1. 3C-SiC (space group F-43m, no. 216), H_i, net charge -1 per defect, number density 1 x 10^20/cm^3, scattering by free charge carriers excluded: r2SCAN + T-matrix and Boltzmann transport (remark: this method missed its lab check on dopants that give free carriers; the defect's scattering is probably a little low) ⟨τph-def⁻¹⟩ at 2 THz (IFC perturbation only) 0.064 ns⁻¹, ⟨τph-def⁻¹⟩ at 3 THz (IFC perturbation only) 0.36 ns⁻¹, ⟨τph-def⁻¹⟩ at 4 THz (IFC perturbation only) 1.4 ns⁻¹, ⟨τph-def⁻¹⟩ at 6 THz (IFC perturbation only) 25 ns⁻¹, ⟨τph-def⁻¹⟩ at 8 THz (IFC perturbation only) 130 ns⁻¹, ⟨τph-def⁻¹⟩ at 12 THz (IFC perturbation only) 45 ns⁻¹
2. β-Si3N4 (space group P63/m, no. 176), (As_N–V_N) defect complex, at the lowest point of the migration energy curve: DFT (r2SCAN) (remark: not checked against measurements) lowest principal value of the defect elastic dipole, q = +1, Fermi energy at the valence-band maximum (expansion positive) 1.1 eV, middle eigenvalue of the elastic dipole tensor, charge state +1, EF at the valence band maximum (positive for lattice expansion) 20.0 eV, highest principal component of the elastic dipole tensor, P_max (charge state +1, Fermi level at the valence band maximum, positive for expansion of the host) 33.0 eV